| Formula | Space group | Case | Theory | Result |
|---|---|---|---|---|
| ScNb2Al3 intermetallic | Cmmm | - | r2SCAN meta-GGA | calculated E_gap 0.0 eV |
| vanadium rhenium nitride V3Re4N5 | P-6m2 | - | DFT (PBEsol) | V/N 10 Å^3/atom |
| hafnium bismuth nitride Hf2Bi2N | P-3m1 | - | r2SCAN meta-GGA | magnetic moment per atom 0.0 μB per atom |
| zinc titanium vanadium nitride Zn8Ti6V6N9 | P-3 | - | r2SCAN meta-GGA | maximum local magnetic moment 0.96 μ_B; magnetization 0.00 T; abs(P(EF)) 0.00 %; ferromagnetic stabilization energy relative to the lowest competing magnetic order -12 meV per magnetic atom |
| barium nickel platinum oxide Ba2NiPtO6 | P31m | no spin | r2SCAN+U | calculated Eg (direct) 1.51 eV |
| Fe2Cr3O12 | P21/c | - | r2SCAN+U+rVV10 | V/N 14 Å^3/atom |
| sodium nickel tin telluride NaNi2SnTe2 | P-6m2 | - | r2SCAN meta-GGA | ρ 6.51 g/cm3; cohesive energy per atom 3.47 eV/atom; N(EF) 0.353 per eV per atom |
| GeIrSe | P21/c | - | r2SCAN meta-GGA | V/N 18 Å^3/atom |